Task: estimate the r2SCAN result for RbBaAs in Pnma.
Answer: r2SCAN gap without SOC 1.49 eV

Task: estimate the r2SCAN result for ZnBeO2 in I-42d.
Answer: r2SCAN gap without SOC 3.37 eV

Task: estimate the r2SCAN result for Ti2Ni2GaSb in I-42d.
Answer: r2SCAN gap without SOC 0.63 eV

Task: estimate the r2SCAN result for RbSbP2S6 in P21.
Answer: r2SCAN gap without SOC 2.53 eV

Task: estimate the r2SCAN result for Sr6SnO8 in Fm-3m.
Answer: r2SCAN gap without SOC 2.91 eV

Task: estimate the r2SCAN result for Cs5AgBi2 in R-3m.
Answer: r2SCAN gap without SOC 0.94 eV

Task: estimate the r2SCAN result for W3Se4S2 in P-6m2.
Answer: r2SCAN gap without SOC 0.75 eV

Task: estimate the r2SCAN result for K6O(PO4)Cl in F-43m.
Answer: r2SCAN gap without SOC 2.38 eV